First-principles data

the reaction cyclo[CCH2CH2CHCHCH2CHCH]* + O* → cyclo[CCCH2CH2CHCHCH2CH]* + OH* on Rh(211) by harmonic transition-state theory on RPBE//rev-vdW-DF2 → log10 of the forward rate constant in s⁻¹ (200 °C, per site at unit coverages) -2.6, log10 of the forward rate constant in s⁻¹ (300 °C, per site at unit coverages) 0.1, log10 of the forward rate constant in s⁻¹ (400 °C, per site at unit coverages) 2.1, log10 of the backward rate constant in s⁻¹ (300 °C, per site at unit coverages) -0.8
CHCHCHCHCHCC* dissociation to CCHCHCHCHCC* + H* at the (110) surface of molybdenum by harmonic transition-state theory on rev-vdW-DF2 (remark: this method missed its lab check on barriers) → log10 of the forward rate constant in s⁻¹ (200 °C) 8.1, log10 of the forward rate constant in s⁻¹ (300 °C) 8.9, log10 of the forward rate constant in s⁻¹ (400 °C) 9.5, log10 of the backward rate constant in s⁻¹ (300 °C, per site at unit coverages) 5.6
the reaction SiH2OH* → SiH2* + OH* on Si-terminated tetragonal MoSi2(112) by harmonic transition-state theory on optB88-vdW//rev-vdW-DF2 (remark: the same calculation in rev-vdW-DF2 missed its lab check on barriers) → log10 of the forward rate constant in s⁻¹ (200 °C) 12.0, log10 of the forward rate constant in s⁻¹ (300 °C) 12.2, log10 of the forward rate constant in s⁻¹ (400 °C) 12.3, log10 of the backward rate constant in s⁻¹ (300 °C, per site at unit coverages) 8.1
the reaction Al(CH2CHCH2)(C2H5)2* → Al(CH2CHCH2)(C2H5)* + C2H5* on Al/Ir-terminated IrAl(110) by harmonic transition-state theory on optB88-vdW//rev-vdW-DF2 (remark: the same calculation in rev-vdW-DF2 missed its lab check on barriers) → log10 of the forward rate constant in s⁻¹ (200 °C) 12.4, log10 of the forward rate constant in s⁻¹ (300 °C) 12.5, log10 of the forward rate constant in s⁻¹ (400 °C) 12.5, log10 of the backward rate constant in s⁻¹ (300 °C, per site at unit coverages) 8.6, log10 of the reaction probability per collision from the gas (300 °C) 0.0
elementary step Mo(NH2)F3* → Mo(NH)F3* + H* on β-Mo2N(001) (Mo/N termination) by harmonic transition-state theory on rev-vdW-DF2 (remark: this method missed its lab check on barriers; the program warned about an electronic state) → log10 of the forward rate constant in s⁻¹ (200 °C) 3.0, log10 of the forward rate constant in s⁻¹ (300 °C) 4.8, log10 of the forward rate constant in s⁻¹ (400 °C) 6.1, log10 of the backward rate constant in s⁻¹ (300 °C, per site at unit coverages) 1.5
elementary step CH3NCH* → CH3N* + CH* on TiN(100) with mixed N/Ti termination by harmonic transition-state theory on rev-vdW-DF2 (remark: this method missed its lab check on barriers) → log10 of the forward rate constant in s⁻¹ (200 °C) -4.2, log10 of the forward rate constant in s⁻¹ (300 °C) -1.2, log10 of the forward rate constant in s⁻¹ (400 °C) 0.9, log10 of the backward rate constant in s⁻¹ (300 °C, per site at unit coverages) 7.9
CHNH(ads) → CH(ads) + NH(ads) on Ru(10-11) by harmonic transition-state theory on r2SCAN+rVV10//rev-vdW-DF2 (remark: the same calculation in rev-vdW-DF2 missed its lab check on barriers) → log10 of the forward rate constant in s⁻¹ (200 °C) 3.2, log10 of the forward rate constant in s⁻¹ (300 °C) 5.0, log10 of the forward rate constant in s⁻¹ (400 °C) 6.2, log10 of the backward rate constant in s⁻¹ (300 °C, per site at unit coverages) -7.2
splitting of CH3CH* into CH3* and CH* on the Mo3Si(110) surface with silicon as the outermost layer by harmonic transition-state theory on RPBE//rev-vdW-DF2 → log10 of the forward rate constant in s⁻¹ (200 °C) -2.0, log10 of the forward rate constant in s⁻¹ (300 °C) 0.5, log10 of the forward rate constant in s⁻¹ (400 °C) 2.4, log10 of the backward rate constant in s⁻¹ (300 °C, per site at unit coverages) -1.3
H loss from CHCHCCHCH* to give CHCHCCHC* and H* on Si-terminated C49-TiSi2(021) (a axis shortest, b axis longest) by harmonic transition-state theory on rev-vdW-DF2 (remark: this method missed its lab check on barriers) → log10 of the forward rate constant in s⁻¹ (200 °C) 7.1, log10 of the forward rate constant in s⁻¹ (300 °C) 8.2, log10 of the forward rate constant in s⁻¹ (400 °C) 9.0, log10 of the backward rate constant in s⁻¹ (300 °C, per site at unit coverages) 9.5
reaction Al(CH3O)* → Al* + CH3O* on Al-terminated Al3Ta(110) by harmonic transition-state theory on r2SCAN+rVV10//rev-vdW-DF2 (remark: the same calculation in rev-vdW-DF2 missed its lab check on barriers; no saddle, as the path falls straight to the products) → log10 of the forward rate constant in s⁻¹ (200 °C) 9.0, log10 of the forward rate constant in s⁻¹ (300 °C) 9.7, log10 of the forward rate constant in s⁻¹ (400 °C) 10.2, log10 of the backward rate constant in s⁻¹ (300 °C, per site at unit coverages) 6.7
the reaction Sc(N(CH3)2)3* → Sc(CH3NCH2)(N(CH3)2)2* + H* on Al/Sc-terminated Al3Sc(111) by harmonic transition-state theory on r2SCAN+rVV10//rev-vdW-DF2 (remark: the same calculation in rev-vdW-DF2 missed its lab check on barriers) → log10 of the forward rate constant in s⁻¹ (200 °C) 6.2, log10 of the forward rate constant in s⁻¹ (300 °C) 7.4, log10 of the forward rate constant in s⁻¹ (400 °C) 8.3, log10 of the backward rate constant in s⁻¹ (300 °C, per site at unit coverages) 4.6, log10 of the reaction probability per collision from the gas (300 °C) 0.0
*CH3CHCH2N(CH3)CH3 → *CH3CCH2N(CH3)CH3 + *H on the Ni/Si-terminated NiSi(111) facet by harmonic transition-state theory on rev-vdW-DF2 (remark: this method missed its lab check on barriers) → log10 of the forward rate constant in s⁻¹ (200 °C) 1.1, log10 of the forward rate constant in s⁻¹ (300 °C) 3.2, log10 of the forward rate constant in s⁻¹ (400 °C) 4.6, log10 of the backward rate constant in s⁻¹ (300 °C, per site at unit coverages) 1.6
CH3CHCHC(CH3)O_ads → CH3CCHC(CH3)O_ads + H_ads on silicon-terminated CoSi2(111) by harmonic transition-state theory on r2SCAN+rVV10//rev-vdW-DF2 (remark: the same calculation in rev-vdW-DF2 missed its lab check on barriers) → log10 of the forward rate constant in s⁻¹ (200 °C) 8.0, log10 of the forward rate constant in s⁻¹ (300 °C) 8.9, log10 of the forward rate constant in s⁻¹ (400 °C) 9.6, log10 of the backward rate constant in s⁻¹ (300 °C, per site at unit coverages) 10.3, log10 of the reaction probability per collision from the gas (300 °C) 0.0
SiH4_ads → SiH3_ads + H_ads on silicon-terminated NbSi2(10-12) by harmonic transition-state theory on rev-vdW-DF2 (remark: this method missed its lab check on barriers) → log10 of the forward rate constant in s⁻¹ (200 °C) 13.0, log10 of the forward rate constant in s⁻¹ (300 °C) 13.1, log10 of the forward rate constant in s⁻¹ (400 °C) 13.1, log10 of the backward rate constant in s⁻¹ (300 °C, per site at unit coverages) 8.5, log10 of the reaction probability per collision from the gas (300 °C) 0.0
Al(CH3CH(CH2)CH3)2* + CuI* → Al(CH3CH(CH2)CH3)2I* + Cu* on the Al-terminated θ-CuAl2(001) surface by harmonic transition-state theory on rev-vdW-DF2 (remark: this method missed its lab check on barriers; the barrier may be too low, as DFT didn't follow the whole path) → log10 of the forward rate constant in s⁻¹ (200 °C, per site at unit coverages) 2.4, log10 of the forward rate constant in s⁻¹ (300 °C, per site at unit coverages) 4.0, log10 of the forward rate constant in s⁻¹ (400 °C, per site at unit coverages) 5.0
decomposition HN(CH3)2* → N(CH3)2* + H* over Si-terminated PtSi(011), indexed with b < a < c by harmonic transition-state theory on rev-vdW-DF2 (remark: this method missed its lab check on barriers) → log10 of the forward rate constant in s⁻¹ (200 °C) 5.3, log10 of the forward rate constant in s⁻¹ (300 °C) 6.7, log10 of the forward rate constant in s⁻¹ (400 °C) 7.7, log10 of the backward rate constant in s⁻¹ (300 °C, per site at unit coverages) 1.2, log10 of the reaction probability per collision from the gas (300 °C) 0.0
SiFN(CH3)2* ⟶ SiN(CH3)2* + F* dissociation on the mixed Ru/Si-terminated (110) facet of RuSi (CsCl type) by harmonic transition-state theory on r2SCAN+rVV10//rev-vdW-DF2 (remark: the same calculation in rev-vdW-DF2 missed its lab check on barriers) → log10 of the forward rate constant in s⁻¹ (200 °C) 4.1, log10 of the forward rate constant in s⁻¹ (300 °C) 5.9, log10 of the forward rate constant in s⁻¹ (400 °C) 7.2, log10 of the backward rate constant in s⁻¹ (300 °C, per site at unit coverages) 11.1
reaction Ta(N(CH3)2)3(NH)* → Ta(N(CH3)2)3N* + H* on N-terminated ε-TaN(10-11) by harmonic transition-state theory on RPBE//rev-vdW-DF2 → log10 of the forward rate constant in s⁻¹ (200 °C) -0.3, log10 of the forward rate constant in s⁻¹ (300 °C) 2.0, log10 of the forward rate constant in s⁻¹ (400 °C) 3.6, log10 of the backward rate constant in s⁻¹ (300 °C, per site at unit coverages) -7.2
SiF* dissociation to F* and Si* on Si-terminated IrSi(011) (indexed with b < a < c) by harmonic transition-state theory on RPBE//rev-vdW-DF2 → log10 of the forward rate constant in s⁻¹ (200 °C) 4.2, log10 of the forward rate constant in s⁻¹ (300 °C) 5.7, log10 of the forward rate constant in s⁻¹ (400 °C) 6.7, log10 of the backward rate constant in s⁻¹ (300 °C, per site at unit coverages) 4.4
SiH(CH3)3(ads) → SiH(CH3)2(ads) + CH3(ads) on Ir(111) by harmonic transition-state theory on RPBE//rev-vdW-DF2 (remark: it probably has a faster way to split; the reactant is unbound in this method, so this means little) → log10 of the forward rate constant in s⁻¹ (200 °C) -3.0, log10 of the forward rate constant in s⁻¹ (300 °C) -0.6, log10 of the forward rate constant in s⁻¹ (400 °C) 1.1
reaction Al(C2H5)2(acac)* → Al(C2H5)(acac)* + C2H5* on Al-terminated RuAl(100), acac: acetylacetonate by harmonic transition-state theory on r2SCAN+rVV10//rev-vdW-DF2 (remark: the same calculation in rev-vdW-DF2 missed its lab check on barriers) → log10 of the forward rate constant in s⁻¹ (200 °C) 6.6, log10 of the forward rate constant in s⁻¹ (300 °C) 7.6, log10 of the forward rate constant in s⁻¹ (400 °C) 8.3, log10 of the backward rate constant in s⁻¹ (300 °C, per site at unit coverages) 6.5, log10 of the reaction probability per collision from the gas (300 °C) 0.0
*CH2CCHCC → *CHCCHCC + *H on the Al/Rh-terminated RhAl(110) facet by harmonic transition-state theory on optB88-vdW//rev-vdW-DF2 (remark: the same calculation in rev-vdW-DF2 missed its lab check on barriers) → log10 of the forward rate constant in s⁻¹ (200 °C) 6.7, log10 of the forward rate constant in s⁻¹ (300 °C) 8.0, log10 of the forward rate constant in s⁻¹ (400 °C) 8.8, log10 of the backward rate constant in s⁻¹ (300 °C, per site at unit coverages) 7.1
reaction cyclo[CH2CHCHCHCHCH]* → C6H6* + H* on Si-terminated tetragonal WSi2(112) by harmonic transition-state theory on rev-vdW-DF2 (remark: this method missed its lab check on barriers) → log10 of the forward rate constant in s⁻¹ (200 °C) 6.6, log10 of the forward rate constant in s⁻¹ (300 °C) 8.1, log10 of the forward rate constant in s⁻¹ (400 °C) 9.1, log10 of the backward rate constant in s⁻¹ (300 °C, per site at unit coverages) 4.5
acetylacetonate detachment step Al(C5H7O2)I* → AlI* + C5H7O2* on NiAl(110) (Al/Ni-terminated), acac: acetylacetonate by harmonic transition-state theory on rev-vdW-DF2 (remark: this method missed its lab check on barriers) → log10 of the forward rate constant in s⁻¹ (200 °C) 1.0, log10 of the forward rate constant in s⁻¹ (300 °C) 3.0, log10 of the forward rate constant in s⁻¹ (400 °C) 4.3, log10 of the backward rate constant in s⁻¹ (300 °C, per site at unit coverages) 11.9